First-principles data

LAK on r²SCAN geometries run on low-density amorphous InGaZnO₄ (5.24 g/cm³), Zn atom (bonded to 4 O; 2.46 Å from the defect) at an O vacancy holding one H (charge -1; as H on metal; the missing O was bonded to 2 In and 1 Zn; nearest metals In at 1.6 Å, In at 1.8 Å, Zn at 2.2 Å, Zn at 2.6 Å and In at 3.4 Å) (remark: such values missed their lab check; a learned potential made the glass; metals trap two of the electrons, and in HSE06 such forms are almost never as stable as charge +1) finished: ⁶⁷Zn C_Q = 20.7 MHz